formula	system	functional	remark	lower bound for the imaginary wavenumber at the transition state [cm-1]
a-Si3N4 surface at coverages of 4.3 nm⁻² for NH2 and 4.3 nm⁻² for NH	etch step (*N)3Si(NH2) + HF(g) + HF(g) → (*N)3SiF + HF(g) + NH3(g) (HF replacing NH2, with a second HF as the proton's relay), Si site with initial Si-N bond lengths of 1.72, 1.75, 1.77 and 1.77 Å, cleavage of the 1.72 Å bond, 1.16 nm² surface cell	r²SCAN+rVV10	one patch of a glass that a learned potential made; one site of one small amorphous model; the saddle covers only a later part of the step; the surface is metastable, as it has a lower form; so low a frequency is only rough	187
bare α-quartz SiO2(0001), closed by siloxane bridges	etch step (*O)4Si + HF(g) + NH3(g) → (*O)3SiF + *OH + NH3(g) (HF breaking the Si-O back bond, with NH3 as the proton's relay), periodic slab with a lateral area of 1.44 nm²	r²SCAN+rVV10	the saddle covers only part of the step; so low a frequency is only rough	163
dimerized Si(100)-(2×1) with one terminal Si-F bond per dimer atom	etch step F2(g) → F (on a further Si and a further Si) + F (on the site's neighbour Si), with the surface's Si-Si parted (the first reaction of F2 near the Si-Si dimer bond of (*O)2(*SiF)SiF; O inserted in two of its back bonds), periodic slab with a lateral area of 1.18 nm²	r²SCAN+rVV10	so low a frequency is only rough	61
dimerized Si0.5Ge0.5(100)-(2×1) with all dimer atoms singly capped by chlorine	etch step (*Ge)(*Si)(*SiCl)GeCl + Cl2(g) → (*Si)(*SiCl)GeCl2 + *GeCl (Cl2 breaking the Ge-Ge back bond), at the Ge that starts bonded to Cl at 2.16, Si at 2.40, Si at 2.47 and Ge at 2.44 Å, whose 2.44 Å bond breaks, 1.22 nm² cell	r²SCAN+rVV10	one random arrangement of the alloy; so low a frequency is only rough	129